reaction Ru(chd)(CO)3(g) + 6 Al(CH3)3(g) → RuAl6(s) + chd(g) + 3 CO(g) + 18 CH3(g), chd: 1,3-cyclohexadiene; ωB97M(2) with measured sublimation enthalpies and rev-vdW-DF2's formation energy of the solid (remark: the same calculation in ωB97M-V missed its lab check); ΔHr at 298 K: 31.78 eV
reaction Ru(EtCp)(dmpd)(g) + 14 O2(g) → Ru(s) + 14 CO2(g) + 10 H2(g), dmpd: 2,4-dimethylpentadienyl; CCSD(T) with measured sublimation enthalpies; ΔHr at 298 K: -58.62 eV
the reaction 2 AlH3(N(CH3)3)(g) + MoO2Cl2(g) → Mo(s) + 2 AlCl(g) + N(CH3)3(g) + HCN(g) + 2 CO(g) + 7 H2(g); ωB97M(2) with measured sublimation enthalpies (remark: the same calculation in ωB97M-V missed its lab check); ΔHr at 298 K: 5.36 eV
reaction 2 RuCp2(g) + 3 SiH3N(CH3)2(g) → Ru2Si3(s) + 3 CH3NCH2(g) + 10 C2H2(g) + 6 H2(g); ωB97M(2) with measured sublimation enthalpies and rev-vdW-DF2's formation energy of the solid (remark: the same calculation in ωB97M-V missed its lab check); ΔHr at 298 K: 21.09 eV
the reaction 2 Rh(acac)(CO)2(g) + 5 Al(CH3)3(g) → Rh2Al5(s) + 2 CH3CCC(CH3)O(g) + 13/2 C2H2(g) + 6 CO(g) + 17 H2(g), acac: acetylacetonate; CCSD(T) with measured sublimation enthalpies and rev-vdW-DF2's formation energy of the solid; ΔHr at 298 K: 20.47 eV
reaction TiCpCl3(g) + 7/4 Si2H6(g) → TiSi2(s) + 3/2 SiCl2(g) + 5/2 C2H4(g) + 11/4 H2(g); ωB97M-V with measured sublimation enthalpies and rev-vdW-DF2's formation energy of the solid (remark: this method missed its lab check); ΔHr at 298 K: 1.33 eV
reaction Ir(CH2CHCH2)3(g) → Ir(s) + 2 CH2CCH2(g) + 3/2 C2H2(g) + 2 H2(g); ωB97M-V with measured sublimation enthalpies (remark: this method missed its lab check); ΔHr at 298 K: 4.98 eV
reaction Co(iPr-amd)2(g) + AlH(CH3)2(g) → CoAl(s) + 2 CH3CN(g) + 5 C2H4(g) + 2 HCN(g) + 5/2 H2(g) + 2 CH4(g), iPr-amd: N,N'-diisopropylacetamidinate; ωB97M(2) with measured sublimation enthalpies and rev-vdW-DF2's formation energy of the solid (remark: the same calculation in ωB97M-V missed its lab check); ΔHr at 298 K: 5.98 eV
reaction 3 Al(N(CH3)2)3(g) + Ni(CH2CHCH2)Cp(g) → NiAl3(s) + 17/5 CpH(g) + 9 HCN(g) + 173/10 H2(g); CCSD(T) with measured sublimation enthalpies and rev-vdW-DF2's formation energy of the solid; ΔHr at 298 K: 18.12 eV
the reaction CoH(PF3)4(g) + 3 SiH2Cl2(g) → CoSi(s) + 2 SiHCl3(g) + 4 PF3(g) + 5/2 H2(g); ωB97M(2) with measured sublimation enthalpies and rev-vdW-DF2's formation energy of the solid (remark: the same calculation in ωB97M-V missed its lab check); ΔHr at 298 K: 2.60 eV
the reaction Rh(EtCp)(cod)(g) + 15 HCOOH(g) → Rh(s) + 30 CO(g) + 51/2 H2(g), cod: 1,5-cyclooctadiene; ωB97M-V with measured sublimation enthalpies (remark: this method missed its lab check); ΔHr at 298 K: 24.12 eV
reaction 5/2 [Al(N(CH3)2)3]2(g) + TaBr5(g) → Ta(s) + 5 Al(N(CH3)2)2Br(g) + 5 CH3NCH2(g) + 5/2 H2(g); ωB97M(2) with measured sublimation enthalpies (remark: the same calculation in ωB97M-V missed its lab check); ΔHr at 298 K: 9.96 eV
reaction TiBr4(g) + 7/6 Al(CH3)3(g) → TiAl(s) + 1/6 AlBr3(g) + 7/2 CH3Br(g), per TiBr4 consumed; ωB97M-V with measured sublimation enthalpies and rev-vdW-DF2's formation energy of the solid (remark: this method missed its lab check); ΔHr at 298 K: 3.13 eV
reaction NiCp2(g) + 3 SiH2I2(g) → NiSi2(s) + SiI2(g) + 5 C2H2(g) + 2 H2(g) + 2 HI(g) + 2 I(g); ωB97M-V with measured sublimation enthalpies and rev-vdW-DF2's formation energy of the solid (remark: this method missed its lab check); ΔHr at 298 K: 13.45 eV
reaction 3 Al(CH3CH(CH2)CH3)3(g) + 1/3 [CuCl]3(g) → CuAl2(s) + Al(CH3CH(CH2)CH3)2Cl(g) + 7 CH3C(CH2)CH3(g) + 7/2 H2(g); ωB97M-V with measured sublimation enthalpies and rev-vdW-DF2's formation energy of the solid (remark: this method missed its lab check); ΔHr at 298 K: 3.11 eV
reaction Co(iPr-dad)2(g) + 2 SiH2Cl2(g) → CoSi2(s) + 2 CH3CN(g) + 5 C2H2(g) + 2 HCN(g) + 7 H2(g) + 4 HCl(g), iPr-dad: 1,4-diisopropyl-1,4-diazabutadiene; ωB97M-V with measured sublimation enthalpies and rev-vdW-DF2's formation energy of the solid (remark: this method missed its lab check); ΔHr at 298 K: 18.42 eV
reaction Ta(CH3O)5(g) + Si2H6(g) → TaSi2(s) + 5 CO(g) + 21/2 H2(g); ωB97M(2) with measured sublimation enthalpies and rev-vdW-DF2's formation energy of the solid (remark: the same calculation in ωB97M-V missed its lab check); ΔHr at 298 K: 6.99 eV
reaction TaCp(CO)4(g) + 3 Al(C2H5)3(g) → Al3Ta(s) + CpH(g) + 9 C2H4(g) + 4 CO(g) + 4 H2(g); ωB97M-V with measured sublimation enthalpies and rev-vdW-DF2's formation energy of the solid (remark: this method missed its lab check); ΔHr at 298 K: 8.41 eV
reaction Ti(C6H6)2(g) + 3 Al(CH3)3(g) → Al3Ti(s) + 7/2 C6H6(g) + 9 H2(g); CCSD(T) with measured sublimation enthalpies and rev-vdW-DF2's formation energy of the solid; ΔHr at 298 K: 1.76 eV
reaction IrH(PF3)4(g) + 1/2 Si2Cl6(g) + H2(g) → IrSi(s) + 4 PF3(g) + 3 HCl(g); ωB97M(2) with measured sublimation enthalpies and rev-vdW-DF2's formation energy of the solid (remark: the same calculation in ωB97M-V missed its lab check); ΔHr at 298 K: 3.85 eV
gas-to-solid reaction forming one WSi2(s) from WCl6(g) and 7 SiHCl3(g), with 5 SiCl4(g) and 7 HCl(g) as by-products; ωB97M(2) with measured sublimation enthalpies and rev-vdW-DF2's formation energy of the solid (remark: the same calculation in ωB97M-V missed its lab check); ΔHr at 298 K: -0.04 eV
reaction 2 Ni(Me-amd)2(g) + SiH2Cl2(g) → Ni2Si(s) + 3 HMe-amd(g) + CH3NCCH2(g) + HCN(g) + 2 HCl(g), HMe-amd: N,N'-dimethylacetamidine, Me-amd: N,N'-dimethylacetamidinate; CCSD(T) with measured sublimation enthalpies and rev-vdW-DF2's formation energy of the solid; ΔHr at 298 K: 1.10 eV
reaction 2 Rh(CH2CHCH2)(CO)2(g) + 9 AlH(CH3)2(g) → Rh2Al9(s) + 3 C2H2(g) + 4 CO(g) + 2 H2(g) + 9 CH3(g) + 9 CH4(g); ωB97M(2) with measured sublimation enthalpies and rev-vdW-DF2's formation energy of the solid (remark: the same calculation in ωB97M-V missed its lab check); ΔHr at 298 K: 8.77 eV
reaction RuH2(PF3)4(g) + Al(CH3)3(g) → RuAl(s) + 4 PF3(g) + 1/2 C2H6(g) + 2 CH4(g); CCSD(T) with measured sublimation enthalpies and rev-vdW-DF2's formation energy of the solid; ΔHr at 298 K: -0.37 eV